DFT results

We ran r²SCAN on Sr3In2Si4 (space group C2/m, No. 12) and found that its electrons per atom (filled shells, In 5s) is 1.1, its band centre from the Fermi level (filled shells, In 5s) is -6.35 eV, its electrons per atom (filled shells, In 5p) is 2.1, its band centre from the Fermi level (filled shells, In 5p) is -3.81 eV, its electrons per atom (filled shells, Si 3p) is 3.4 and its band centre from the Fermi level (filled shells, Si 3p) is -2.51 eV.
When BaMgAuSn2 (space group I-4m2, No. 119) is calculated with r²SCAN, the electrons per atom (filled shells, Sn 5p) is 3.6 and the band centre from the Fermi level (filled shells, Sn 5p) is -2.38 eV.
When Ca2Pd3GaGe4 (space group P-4m2, No. 115) is calculated with r²SCAN, the electrons per atom (filled shells, Pd 4d) is 9.3, the band centre from the Fermi level (filled shells, Pd 4d) is -3.61 eV, the electrons per atom (filled shells, Ga 4s) is 1.1, the band centre from the Fermi level (filled shells, Ga 4s) is -7.03 eV, the electrons per atom (filled shells, Ga 4p) is 2.3 and the band centre from the Fermi level (filled shells, Ga 4p) is -4.24 eV.
When Ni2PdNpO8 (space group Cmmm) is calculated with r2SCAN+U, the electrons per atom (filled shells, Np 5f) is 3.6, the band centre from the Fermi level (filled shells, Np 5f) is -1.78 eV, the electrons per atom (filled shells, O 2p) is 4.7 and the band centre from the Fermi level (filled shells, O 2p) is -3.14 eV.